{"compound": "interstitial H atom close to the interface of amorphous Al2O3 with single-layer MoS2", "system": "0.4 Å deep on the ML MoS2 side of interface 1, +1 charge state bonded to 1 O, -1 charge state bonded to 1 S", "method": "r²SCAN+rVV10", "remark": "one site in one model; a metastable level in HSE06; includes a wider rearrangement of the stack; the same calculation in HSE06 missed its lab check", "energy separation from the monolayer MoS2 VBM up to the (0/-1) transition level [eV]": 1.57}